{"compound": "trigonal ordered Hf0.5Zr0.5S1.5Se0.5", "space_group": "P3m1", "system": "Br at the S position (BrS) (site 1 of 3), 1 in 12", "method": "PBE+D3(BJ)", "lattice parameter along the a axis [Å]": 3.638, "unit cell dimension c [Å]": 11.79, "mean dopant-site bond length (CN = 3) [Å]": 2.778, "relative variation of the volume per atom [%]": 0.958}
{"compound": "orthorhombic indium monoantimonide", "space_group": "Cmcm", "system": "Zn at the In position (ZnIn) (next to 6 Sb), 1 in 12", "method": "DFT (PBE)", "lattice parameter along the a axis [Å]": 6.104, "b lattice parameter [Å]": 6.174, "unit cell dimension c [Å]": 18.51, "mean dopant-site bond length (CN = 6) [Å]": 3.118, "relative variation of the volume per atom [%]": -1.473}